First-principles data

GaF3(01-12) at its fivefold site, ligand transfer F* + AlCl(CH3)2 → Cl* + AlF(CH3)2, which hands Cl to a top Ga atom (originally bonded to 5 F; already with 1 Cl in place of as many F), 2.01 nm² cell by r2SCAN+rVV10 (remark: not checked against measurements; other bonds change too; the ligand ends on another atom) => E_rxn, isolated reactants to isolated products -0.59 eV
Ga1 N1, Pt_Ga defect, charge -1, spin 1, about C3v symmetry, nucleus: Ga with 4 N at 1.91 to 1.97 Å, 3.18 Å from the atom with the most spin, mean of 6 alike by HSE06 hybrid DFT (remark: the isotropic part lacks core polarization) => ⁶⁹Ga A-tensor eigenvalue of least magnitude -11.6 MHz, ⁶⁹Ga principal hyperfine coupling constant (second largest in magnitude) -13.5 MHz, ⁶⁹Ga A-tensor eigenvalue of largest magnitude -14.7 MHz
fully OH-capped 4H-SiC(0001) surface, one OH per topmost Si, ordered monolayer of the silanetriol C7H10O3Si (O-H* + R-Si(OH)3 → O-Si(OH)2R* + H2O, R = benzyl), 4.88 molecules per nm², 2 per cell by BEEF-vdW on rev-vdW-DF2 geometries (remark: not checked against measurements; on the hexagonally stacked one of this polytype's two terraces; the silanes aren't cross-linked) => per-molecule reaction energy ΔEr (from the uncoated surface and gaseous reactant, ΔEr < 0 favorable) 0.84 eV
OsSi (space group Pm-3m), free-standing 1.78 nm thick (111) film, 21 atomic layers, both faces Si-terminated, 300 K, current along [10-1] by r2SCAN meta-GGA (remark: not checked against measurements) => ballistic conductance per unit width for a Fermi level shift of -0.2 eV 12.1 G₀/nm, ballistic conductance per unit width for a Fermi level shift of -0.1 eV 11.9 G₀/nm, ballistic conductance per unit width for a Fermi level shift of +0.1 eV 9.54 G₀/nm, ballistic conductance per unit width for a Fermi level shift of +0.2 eV 8.33 G₀/nm
gaseous Mo(EtCp)2H, name: bis(ethylcyclopentadienyl)hydridomolybdenum by G0W0@ωB97X-D3(BJ)//ωB97X-D3(BJ) (remark: not checked against measurements) => ionization energy of occupied level 1, counted from the highest, degenerate levels grouped 5.9 eV, ionization energy of occupied level 2, counted from the highest, degenerate levels grouped 6.3 eV, ionization energy of occupied level 3, counted from the highest, degenerate levels grouped 6.6 eV, ionization energy of occupied level 4, counted from the highest, degenerate levels grouped 8.6 eV, ionization energy of occupied level 5, counted from the highest, degenerate levels grouped 9.2 eV, ionization energy of occupied level 6, counted from the highest, degenerate levels grouped 9.4 eV
aqueous reaction in which the HO₂⁻ anion oxidizes the silicon–germanium bond of the SiGe model cluster SiH₂(GeH₃)-GeH₃, 4 further explicit waters, etchant at 1 mol/L, multistep oxidation by ωB97M-V/SMD//B3LYP-D4 (remark: this method missed its lab check) => electronic energy of the entrance-channel complex relative to the separated-reactant asymptote -24.6 kJ mol⁻¹, electronic energy of transition state 1 (silicon–oxygen bond formation) referenced to the infinitely separated reactants -21.3 kJ mol⁻¹, relative electronic energy of the adduct intermediate (separated reactants set to zero) -35.1 kJ mol⁻¹, ZPE-uncorrected electronic energy of TS2 relative to separated reactants, Ge-O forming, Si-Ge and O-O breaking plus H transfer 1.2 kJ mol⁻¹, electronic energy change from the isolated reactants to the product complex -472.4 kJ mol⁻¹
splitting of surface-bound SiCl₃I into surface-bound SiCl₂I and one chlorine adatom on the silicon/titanium-terminated (131) face of C54 TiSi₂ (a-axis shortest, c-axis longest) by optB88-vdW//rev-vdW-DF2 (remark: not checked against measurements; an adsorbate has partly split) => surface reaction energy ΔE, each adsorbate in its own cell -1.43 eV
gas-phase protolysis MnCp2 + HCl → MnCpCl + CpH by r2SCAN-D4//ωB97X-D3(BJ) (remark: the same calculation in ωB97M-V missed its lab check on activation energies; a ground state's spin is unsure; a lower saddle may exist) => activation enthalpy at 298 K (from separated reactants, sextet path) -9.5 kJ/mol
amorphous In-Ga oxide (In:Ga = 1:1), In atom (neighbours O at 2.07, 2.07, 2.13, 2.17 and 2.18 Å; nearest metal Ga at 3.14 Å; 2.66 Å from the defect) at interstitial H (charge +1; as a hydroxyl; nearest metals In at 2.7 Å, In at 2.7 Å, In at 2.8 Å, Ga at 3.0 Å and Ga at 3.4 Å) by LAK ΔSCF on r2SCAN geometries (remark: not checked against measurements; a learned potential made the glass; without the cell's charged background, about 0.2 eV higher per unit of positive charge) => XPS chemical shift ΔEb of the In 3d level relative to its mean in the defect-free film 0.37 eV
a-SiO₂ (free OH areal density 1.4 nm⁻²), one impact of a neutral 50 eV Ar atom, incident at 30° from the normal, on a line that passes 1.65 Å from O 0.6 Å below the top and 1.90 Å from Si 1.2 Å below the top, slab at 0 K by r2SCAN molecular dynamics (remark: not checked against measurements; one trajectory, not a mean; a learned potential made the glass) => final translational energy E_f of scattered Ar 1.62 eV, percentage of initial kinetic energy retained by the reflected argon 3.2 %, exit angle of the scattered Ar from the surface normal 29 deg, θ_scat of reflected Ar (measured from the incident direction) 121 deg
reaction Ru(CH3)Cp(CO)2* → Ru(cyclo[CCHCHCHCH])(CH3)(CO)2* + H* on Ru(0001) precovered with 10.1 O per nm², 1.59 nm² cell by r2SCAN+rVV10//rev-vdW-DF2 (remark: the same calculation in rev-vdW-DF2 missed its lab check on clean surfaces' barriers; any barrier to entering the layer is left out) => Ea,app (from the gas-phase reactant) -0.16 eV
bare amorphous Al2O3, surface Al atom (bonded to 4 O, and to N of the adsorbate; 1.2 Å below the adsorbate-free surface's top heavy atom) beside intact adsorbed pyridine, coverage 0.90 per nm² by r2SCAN on r2SCAN+rVV10 geometries (remark: one small patch, and a learned potential made the glass; a bond of the surface opens) => Q_Bader of Al (ground state) 2.48 e, final-state Bader charge of Al, including the core-hole charge 2.93 e